Simulation summary

Within r²SCAN + spin-orbit coupling, tetragonal MnPd₆Ag (space group P4/mmm, no. 123) is found to have an orbital moments (spins along c, Mn) of 0.015 μB and an orbital moments (spins along a, Mn) of 0.016 μB.
cubic TiCoRhZn (space group F4̄3m, no. 216) was studied in r²SCAN + spin-orbit coupling, where its orbital moments (spins along b, Co) equals 0.032 μB, its orbital moments (spins along b, Rh) equals 0.005 μB and its orbital moments (spins along a, Co) equals 0.034 μB.
monoclinic Sc₂TiCo₂ (space group C2/c, no. 15) was studied in r²SCAN + spin-orbit coupling, where its orbital moments (spins along [0.07 0 1], Sc) equals -0.002 μB, its orbital moments (spins along [0.07 0 1], Co) equals 0.015 μB, its orbital moments (spins along b, Sc) equals 0.000 μB and its orbital moments (spins along b, Co) equals 0.012 μB.
Within r²SCAN + spin-orbit coupling, monoclinic iron monosilicide (space group C2/m, no. 12) is found to have an orbital moments (spins along b, Fe) of 0.042 μB and an orbital moments (spins along [−0.32 0 1], Fe) of 0.039 μB.
tetragonal FeNi₁₂Al₃ (space group P4/mmm, no. 123) was studied in r²SCAN + spin-orbit coupling, where its orbital moments (spins along c, Fe) equals 0.050 μB and its orbital moments (spins along a, Fe) equals 0.047 μB.
Within r²SCAN + spin-orbit coupling, Co5Ir (space group P-62m) is found to have an orbital moments (spins along c, Ir) of 0.069 μB and an orbital moments (spins along a, Ir) of 0.092 μB.
Within r²SCAN + spin-orbit coupling, cubic FeRh₆Ir (space group Fm3̄m, no. 225) is found to have an orbital moments (spins along c, Fe) of 0.058 μB, an orbital moments (spins along c, Rh) of 0.011 μB, an orbital moments (spins along a, Fe) of 0.060 μB and an orbital moments (spins along a, Rh) of 0.008 μB.
Within r²SCAN + spin-orbit coupling, orthorhombic WCrP₂ (space group Imm2, no. 44) is found to have an orbital moments (spins along b, Cr) of 0.034 μB and an orbital moments (spins along c, Cr) of 0.030 μB.
Zr6MnSi2 (space group P-62m) was studied in r²SCAN + spin-orbit coupling, where its orbital moments (spins along c, Mn) equals -0.005 μB and its orbital moments (spins along a, Mn) equals -0.007 μB.
tetragonal MnRh₆Sn (space group P4/mmm, no. 123) was studied in r²SCAN + spin-orbit coupling, where its orbital moments (spins along b, Mn) equals 0.028 μB and its orbital moments (spins along a, Mn) equals 0.029 μB.
tetragonal Ti₄FeZn₃ (space group P4/mmm, no. 123) was studied in r²SCAN + spin-orbit coupling, where its orbital moments (spins along c, Fe) equals 0.026 μB and its orbital moments (spins along a, Fe) equals 0.027 μB.
Within r²SCAN + spin-orbit coupling, trigonal NiCr₂Te₆ (space group P3̄1m, no. 162) is found to have an orbital moments (spins along c, Cr) of 0.016 μB, an orbital moments (spins along c, Te) of 0.010 μB, an orbital moments (spins along [1 −1 0], Cr) of 0.002 μB and an orbital moments (spins along [1 −1 0], Te) of 0.012 μB.